Simulation summary

hexagonal Fe2(SeO3)3 (iron(III) selenite) (space group P63/m, hexagonal) was studied in r2SCAN+U, where its electron effective mass mn* (density of states) equals 21 m_e, its conduction band effective density of states Nc at room temperature equals 2.4e+21 cm^-3, its energy distance to the next-lowest conduction band with the same spin orientation equals 0.00 eV, its hole effective mass mp* equals 5.5 m_e, its DOS effective mass m*_DOS (holes) equals 12 m_e and its effective valence band density of states (300 K) equals 1.1e+21 cm^-3.

triclinic Al2CrS4 (space group P-1, triclinic) was studied in DFT (r2SCAN), where its electron effective mass mn* (density of states) equals 2.0 m_e, its conduction band effective density of states Nc at room temperature equals 7.3e+19 cm^-3, its energy distance to the next-lowest conduction band with the same spin orientation equals 0.83 eV, its hole effective mass mp* equals 1.1 m_e, its DOS effective mass m*_DOS (holes) equals 1.9 m_e and its effective valence band density of states (300 K) equals 6.5e+19 cm^-3.

Within r2SCAN+rVV10, rhombohedral RbPmTe2 (space group R-3m, rhombohedral) is found to have an electron effective mass mn* (density of states) of 1.3 m_e, a conduction band effective density of states Nc at room temperature of 3.8e+19 cm^-3, an energy difference between the first and second conduction bands of 1.97 eV, a hole effective mass mp* of 0.54 m_e, a DOS effective mass m*_DOS (holes) of 1.1 m_e and an effective valence band density of states (300 K) of 2.7e+19 cm^-3.

orthorhombic K2LiTiAs2 (space group Ibam, orthorhombic) was studied in r2SCAN+rVV10, where its electron effective mass mn* (density of states) equals 4.0 m_e, its conduction band effective density of states Nc at room temperature equals 2e+20 cm^-3, its energy distance to the next-lowest conduction band with the same spin orientation equals 0.30 eV, its hole effective mass mp* equals 9.1 m_e, its DOS effective mass m*_DOS (holes) equals 12 m_e and its effective valence band density of states (300 K) equals 1e+21 cm^-3.

monoclinic Y2HgO4 (space group C2/m, monoclinic) was studied in DFT (r2SCAN), where its electron effective mass mn* (density of states) equals 1.5 m_e, its conduction band effective density of states Nc at room temperature equals 4.8e+19 cm^-3, its energy difference between the first and second conduction bands equals 1.51 eV, its hole effective mass mp* equals 3.2 m_e, its DOS effective mass m*_DOS (holes) equals 6.7 m_e and its effective valence band density of states (300 K) equals 4.4e+20 cm^-3.

Within DFT (r2SCAN), monoclinic RuP3O9 (space group P21/c, monoclinic) is found to have an electron effective mass mn* (density of states) of 5.5 m_e, a conduction band effective density of states Nc at room temperature of 3.2e+20 cm^-3, an energy distance to the next-lowest conduction band with the same spin orientation of 0.00 eV, an energy separation to the opposite-spin conduction band minimum of 1.59 eV, a hole effective mass mp* of 9.9 m_e and a DOS effective mass m*_DOS (holes) of 5.2 m_e.

Rb4CoO4 (space group P-1) was studied in r2SCAN+U, where its electron effective mass mn* (density of states) equals 17 m_e, its conduction band effective density of states Nc at room temperature equals 1.8e+21 cm^-3, its energy distance to the next-lowest conduction band with the same spin orientation equals 0.00 eV, its hole effective mass mp* equals 36 m_e, its DOS effective mass m*_DOS (holes) equals 13 m_e and its effective valence band density of states (300 K) equals 1.1e+21 cm^-3.

tetragonal MgGeAs2 (magnesium germanium diarsenide) (space group I-42d, tetragonal) was studied in DFT (r2SCAN), where its electron effective mass mn* (density of states) equals 0.11 m_e, its conduction band effective density of states Nc at room temperature equals 9.5e+17 cm^-3, its energy difference between the first and second conduction bands equals 0.35 eV, its hole effective mass mp* equals 0.37 m_e, its DOS effective mass m*_DOS (holes) equals 0.39 m_e and its effective valence band density of states (300 K) equals 6e+18 cm^-3.

Within r2SCAN+rVV10, YOBr (space group R-3m) is found to have an electron effective mass mn* (density of states) of 3.7 m_e, a conduction band effective density of states Nc at room temperature of 1.8e+20 cm^-3, an energy difference between the first and second conduction bands of 1.44 eV, a hole effective mass mp* of 2.1 m_e, a DOS effective mass m*_DOS (holes) of 4.2 m_e and an effective valence band density of states (300 K) of 2.2e+20 cm^-3.

monoclinic Ag4TeO5 (space group C2/c, monoclinic) was studied in DFT (r2SCAN), where its electron effective mass mn* (density of states) equals 0.58 m_e, its conduction band effective density of states Nc at room temperature equals 1.1e+19 cm^-3, its energy difference between the first and second conduction bands equals 1.15 eV, its hole effective mass mp* equals 6.3 m_e, its DOS effective mass m*_DOS (holes) equals 11 m_e and its effective valence band density of states (300 K) equals 8.8e+20 cm^-3.

trigonal Na3LiBe2H8 (space group P-3m1, trigonal) was studied in DFT (r2SCAN), where its electron effective mass mn* (density of states) equals 1.3 m_e, its conduction band effective density of states Nc at room temperature equals 3.6e+19 cm^-3, its energy difference between the first and second conduction bands equals 0.69 eV, its hole effective mass mp* equals 2.1 m_e, its DOS effective mass m*_DOS (holes) equals 5.1 m_e and its effective valence band density of states (300 K) equals 2.9e+20 cm^-3.

tetragonal Cu6TaNbS8 (space group P-4m2, tetragonal) was studied in DFT (r2SCAN), where its electron effective mass mn* (density of states) equals 1.5 m_e, its conduction band effective density of states Nc at room temperature equals 4.4e+19 cm^-3, its energy difference between the first and second conduction bands equals 0.11 eV, its hole effective mass mp* equals 0.98 m_e, its DOS effective mass m*_DOS (holes) equals 2.3 m_e and its effective valence band density of states (300 K) equals 8.6e+19 cm^-3.

Within r2SCAN+U, trigonal SrUTaO6 (space group P-31c, trigonal) is found to have an electron effective mass mn* (density of states) of 16 m_e, a conduction band effective density of states Nc at room temperature of 1.5e+21 cm^-3, an energy distance to the next-lowest conduction band with the same spin orientation of 0.00 eV, an energy separation to the opposite-spin conduction band minimum of 0.29 eV, a DOS effective mass m*_DOS (holes) of 30 m_e and an effective valence band density of states (300 K) of 4.2e+21 cm^-3.

NaLiPu2S4 (space group Cmcm) was studied in DFT (r2SCAN), where its electron effective mass mn* (density of states) equals 18 m_e, its conduction band effective density of states Nc at room temperature equals 2e+21 cm^-3, its energy distance to the next-lowest conduction band with the same spin orientation equals 0.00 eV, its hole effective mass mp* equals 21 m_e, its DOS effective mass m*_DOS (holes) equals 23 m_e and its effective valence band density of states (300 K) equals 2.8e+21 cm^-3.

Within r2SCAN+rVV10, monoclinic C6H8N2O6 (space group C2/c, monoclinic) is found to have an electron effective mass mn* (density of states) of 7.4 m_e, a conduction band effective density of states Nc at room temperature of 5.1e+20 cm^-3, an energy difference between the first and second conduction bands of 0.00 eV, a hole effective mass mp* of 16 m_e, a DOS effective mass m*_DOS (holes) of 23 m_e and an effective valence band density of states (300 K) of 2.7e+21 cm^-3.

rhombohedral Li2HgMnCl6 (space group R3, rhombohedral) was studied in r2SCAN+U, where its electron effective mass mn* (density of states) equals 0.69 m_e, its conduction band effective density of states Nc at room temperature equals 1.4e+19 cm^-3, its energy distance to the next-lowest conduction band with the same spin orientation equals 0.43 eV, its hole effective mass mp* equals 2.5 m_e, its DOS effective mass m*_DOS (holes) equals 3.5 m_e and its effective valence band density of states (300 K) equals 1.6e+20 cm^-3.